Calculated properties

When an O atom (bonded to 2 In and 1 Ga; 3.85 Å from the defect) at interstitial H (charge -1; as a hydroxyl; nearest metals In at 2.4 Å, In at 2.5 Å, In at 2.6 Å, In at 2.9 Å and In at 3.1 Å) in a-InGaZnO (In:Ga:Zn = 10:1:1) is calculated with HSE06 on r2SCAN geometries (remark: such values missed their lab check; a learned potential made the glass; it may ionize in a larger cell; metals trap two of the electrons, and in HSE06 such forms are almost never as stable as charge +1), the ¹⁷O QCC (C_Q) is 5.77 MHz.

We ran LAK on r2SCAN geometries on an O atom (bonded to 1 In and 3 Zn at 1.93 to 2.09 Å) in amorphous indium zinc oxide with an atomic In:Zn ratio of 1:3 (defect-free, quenched sample 1) (remark: such values missed their lab check; a learned potential made the glass) and found that its ¹⁷O QCC (C_Q) is -2.01 MHz.